First-principles data

Formula	System	Theory	Remark	Projectile KE after 0.3 fs [eV]	Projectile KE after 2.3 fs [eV]	Projectile KE after 4.4 fs [eV]	Projectile KE after 6.4 fs [eV]	Projectile KE after 8.7 fs [eV]	Projectile KE after 11.5 fs [eV]
hydrogen-terminated silicon (100) in the 2×1 reconstruction (one H at each end of every dimer)	one impact of a neutral 5 eV H atom, normal incidence at 0 K, aimed 0.1 Å off the highest Si, the path missing an H 1.4 Å above the top by 0.58 Å and a top-level Si by 0.10 Å, z measured downward from the host's highest atom, negative above it	r²SCAN molecular dynamics	the total energy wasn't well conserved; one trajectory, not a mean	5.01	5.02	5.04	4.98	3.56	1.29